| formula | space group | case | theory | remark | result | experimental value |
|---|---|---|---|---|---|---|
| Ta2BP | R-3m, no. 166 | - | r2SCAN | - | cell volume per atom 14.1 Å³ per atom | - |
| Bi2Te3 | R-3m, no. 166 | freestanding sheet, thickness of 3 layers | r2SCAN+D3(BJ) | - | ionisation energy 5.04 eV | Bi2Te3 (R-3m): ionisation energy = 5.3 eV (photoemission threshold) |
| IrO2 | P42/mnm | Fe substituting for Ir, 1 in 8 | BLYP | - | DOS near E_F (about ±0.4 eV) 0.547 states/eV per atom; DOS spin polarization near E_F 4.58 %; cell spin magnetic moment 3.895 μB; highest spin magnetic moment among all atomic sites 3.411 μB | - |
| GaAl2N3 | Cm, no. 8 | Al-site Pb (PbAl) (site 4 of 4), 1 of 12 replaced | PBEsol | - | ΔE_sub 6.39 eV | - |
| PdNiGe (001) | P4/nmm, no. 129 | 6.2 Å thick film | PET-MAD-S 1.6 (machine-learned potential) | - | E_surf 1.20 J/m^2 | - |
| TiTaAl2 | Pmmm, no. 47 | Ta-site Nb (NbTa), 1 of 8 replaced | r2SCAN | doubtful: it includes the strain energy of another functional's geometry | ΔE_sub -0.17 eV | - |
| BaCeO2F2 | R3m, no. 160 | - | r2SCAN | doubtful: it includes the strain energy of another functional's geometry | heat of formation -3.79 eV per atom | - |
| NbWMo | P3m1, no. 156 | neutral Mo vacancy (VMo), 27 atoms per supercell | r2SCAN | - | average outward breathing displacement of the defect's nearest neighbours -0.044 Å; displacement d_max of the most displaced host atom 0.166 Å | - |
| Ta3Nb2 | C2/m | Mo substituting for Ta (site 2 of 2), 1 in 15 | PET-OMat-S (machine-learned potential) | - | ΔE_sub -0.21 eV | - |
| InAlO3 | R32, no. 155 | - | PBEsol | - | calculated energy gap 2.49 eV | - |
| InAuPdSn (11-20) | P3m1, no. 156 | 4.2 Å thick film | PET-MAD-S 1.6 (machine-learned potential) | - | E_surf 0.82 J/m^2 | - |
| GeSiCSn | R3m, no. 160 | - | LDA | - | DOS near E_F (about ±0.4 eV) 0.058 states/eV per atom | - |